atomic fluorine incorporated interstitially just below the Si-terminated (111) facet of NiSi2, F: 2.0 at./nm², strongest-binding site ≤ 2.58 Å deep | RPBE on rescaled rev-vdW-DF2 geometries (remark: the same calculation in rev-vdW-DF2 missed its lab check on pure metals) | energy change on inserting one F atom into the solid from gaseous HF with evolution of ½ H2 gas (negative if energy is released) 2.51 eV | ΔE relative to on-surface F 3.84 eV
Ti + La system (two neutral atoms in free space), lowest-lying state found, measured from the free-atom dissociation limit | scalar-relativistic ωB97M-V (remark: not checked against measurements) | interatomic potential energy U(r) at r = 0.7 Å 621.6 eV | interatomic potential energy U(r) at r = 0.8 Å 389.8 eV | interatomic potential energy U(r) at r = 0.9 Å 252.5 eV | interatomic potential energy U(r) at r = 1 Å 161.1 eV | interatomic potential energy U(r) at r = 1.1 Å 103.3 eV | interatomic potential energy U(r) at r = 1.2 Å 67.85 eV